DFT results

We ran r2SCAN ΔSCF on r2SCAN+rVV10 geometries on a Cl atom (bonded to Mo; one of 2 alike) of intact adsorbed MoOCl4 on clean (0001)-oriented α-Al2O3 surface (adsorbate coverage of 0.73 per nm²) (remark: its lab check passed, but had no case like this; partly dissociated, with a bond stretched by over 18%; a bond of the surface opens; less sure, as electrons probably drifted into a level that the hole pulls down; a charge-transfer final state, so the main line may lie higher) and found that its E_B(Cl 2p3/2) (adsorbate-free surface E_vac = 0, calibrated to one experimental line) is 204.17 eV.
When a Cl atom (bonded to W, and to Si of the surface; one of 2 alike) of intact adsorbed WOCl4 on bare NiSi(010), in the setting Pnma, whose b is the shortest axis (coverage 0.89 per nm²) is calculated with RPBE ΔSCF on r2SCAN+rVV10 geometries (remark: its lab check passed, but had no case like this; the thin slab distorts; the surface is metastable, as it has a lower form; at best metastable, as a reacted form is lower), the Cl 2p3/2 binding energy (referenced to the Fermi level, calibrated to one measured line) is 199.16 eV.
When a Cl atom (in Cl2Hf; bonded to Hf; one of 2 alike) of the adsorbed product of the step O-H* + O-HfCl3* → (O)2HfCl2* + HCl (earlier: HfCl4 binds at O-H and loses Cl as HCl) on α-cristobalite SiO2(101) with 4.9 single silanols per nm² (coverage 0.61 per nm²) is calculated with PBEsol ΔSCF on r2SCAN+rVV10 geometries (remark: its lab check passed, but had no case like this; the product may have lower forms), the E_B(Cl 2p3/2) (adsorbate-free surface E_vac = 0, calibrated to one experimental line) is 205.15 eV.
When a Cl atom (in Cl4MoO; bonded to Mo; one of 3 alike) of reacted MoOCl4 (split into Cl3MoO (on O) and Cl (on Hf)) on amorphous HfO2 with a surface OH density of 6.7 nm⁻² (adsorbate coverage of 0.84 per nm²) is calculated with HSE06 ΔSCF on r2SCAN+rVV10 geometries (remark: its lab check passed, but had no case like this; one small patch, and a learned potential made the glass; other products may be lower; less sure, as electrons probably drifted into a level that the hole pulls down), the E_B(Cl 2p3/2) (adsorbate-free surface E_vac = 0, calibrated to one experimental line) is 203.09 eV.
We ran RPBE ΔSCF on r2SCAN+rVV10 geometries on a Cl atom (in CH3AlCl; bonded to Al, and to Ru of the surface) of reacted AlMeCl2 (split into CH3AlCl (on Ru) and Cl (on Al and Ru)) on pristine RuAl(110) (adsorbate coverage of 1.00 per nm²) (remark: its lab check passed, but had no case like this; other products may be lower) and found that its Cl 2p3/2 binding energy (referenced to the Fermi level, calibrated to one measured line) is 198.71 eV.
When a Cl atom (in BCl2; bonded to B, and to Ir of the surface) of the adsorbed product of the step BCl3 → BCl2* + Cl* on clean Ir(111) surface (adsorbate coverage of 0.98 per nm²) is calculated with r2SCAN ΔSCF on r2SCAN+rVV10 geometries (remark: its lab check passed, but had no case like this; the product may have lower forms), the Cl 2p3/2 binding energy (referenced to the Fermi level, calibrated to one measured line) is 198.60 eV.
We ran PBEsol ΔSCF on r2SCAN+rVV10 geometries on a Cl atom (in ClHSi; bonded to Si; accepting an H bond from O) of the adsorbed product of the step O-H* + O-SiHCl2* → (O)2SiHCl* + HCl (earlier: SiHCl3 binds at O-H and loses Cl as HCl) on amorphous InGaZnO4 with 6.9 OH per nm² (coverage 0.86 per nm²) (remark: its lab check passed, but had no case like this; one small patch, and a learned potential made the glass; the surface is metastable, as it has a lower form; the product may have lower forms) and found that its E_B(Cl 2p3/2) (adsorbate-free surface E_vac = 0, calibrated to one experimental line) is 204.43 eV.
When a Cl atom (in ClMoO2; bonded to Mo, and to Ti of the surface) of the adsorbed product of the step MoO2Cl2 → MoO2Cl* + Cl* on pristine TiN(100) (adsorbate coverage of 0.86 per nm²) is calculated with r2SCAN ΔSCF on r2SCAN+rVV10 geometries (remark: its lab check passed, but had no case like this; the product may have lower forms), the Cl 2p3/2 binding energy (referenced to the Fermi level, calibrated to one measured line) is 199.52 eV.
When a Cl atom (bonded to 3 W of the surface; one of 2 alike) of reacted SiH2Cl2 (split into SiH2 (on W) and 2 × Cl (on W)) on clean W(110) surface (adsorbate coverage of 0.88 per nm²) is calculated with PBEsol ΔSCF on r2SCAN+rVV10 geometries (remark: its lab check passed, but had no case like this; other products may be lower), the Cl 2p3/2 binding energy (referenced to the Fermi level, calibrated to one measured line) is 199.74 eV.
When a Cl atom (bonded to Si and Co of the surface) of adsorbed atomic Cl on (111)-oriented CoSi2 with a bare surface ending in the atomic planes Si, Co, Si (adsorbate coverage of 0.91 per nm²) is calculated with r2SCAN ΔSCF on r2SCAN+rVV10 geometries (remark: its lab check passed, but had no case like this), the Cl 2p3/2 binding energy (referenced to the Fermi level, calibrated to one measured line) is 198.77 eV.
We ran PBEsol ΔSCF on r2SCAN+rVV10 geometries on a Cl atom (bonded to Ti) of intact adsorbed TiCl4 on Ru(0001) slab with an ordered (2×2) overlayer of O adatoms in threefold hcp positions (¼ monolayer) (adsorbate coverage of 0.99 per nm²) (remark: its lab check passed, but had no case like this; partly dissociated, with a bond stretched by over 18%; at best metastable, as a reacted form is lower; a bond of the surface opens) and found that its Cl 2p3/2 binding energy (referenced to the Fermi level, calibrated to one measured line) is 197.86 eV.
When a Cl atom (bonded to Si of the surface) of reacted SOCl2 (split into ClOS (on Si) and Cl (on Si)) on 2×1-reconstructed Si(100) slab with both atoms of every dimer singly H-terminated (adsorbate coverage of 0.85 per nm²) is calculated with r2SCAN ΔSCF on r2SCAN+rVV10 geometries (remark: its lab check passed, but had no case like this; other products may be lower), the E_B(Cl 2p3/2) (adsorbate-free surface E_vac = 0, calibrated to one experimental line) is 203.99 eV.